DFT results

We ran PBEsol on the (10-10) surface plane of hexagonal MgRh2 (P63/mmc) (13.2-Å-thick slab) and found that its work function is 4.14 eV.

We ran rev-vdW-DF2 on the (1 0 0) surface plane of tetragonal Nb5Pd2 (I4/mmm) (8.2-Å-thick slab) and found that its work function is 4.07 eV.